{"formula": "ScRhGa5", "sg": "P4/mmm", "xc": "r²SCAN+rVV10", "density of states within about 0.4 eV of the Fermi energy [states/eV per atom]": 0.276}
{"formula": "Pd5SnP", "sg": "P4/mmm", "case": "In_Sn defect, substitution level 1/4", "xc": "OFR2", "remark": "doubtful: it includes the strain energy of another functional's geometry", "substitution energy E_sub [eV]": -0.3}
{"formula": "Lu3Ru2Ni", "sg": "P4/mmm", "xc": "PET-OMat-S (machine-learned potential)", "elastic stiffness constant C44 [GPa]": 38.64, "ν (Hill average)": 0.306, "polycrystalline longitudinal elastic wave velocity vl [km/s]": 3.897, "aggregate shear-wave velocity VS [km/s]": 2.058, "θD from elastic constants [K]": 260.2}
{"formula": "VMo6", "sg": "R-3m", "case": "neutral Mo vacancy (next to 5 Mo and 3 V), 28-atom cell", "xc": "PBEsol", "density of states within about 0.4 eV of the Fermi energy [states/eV per atom]": 0.686}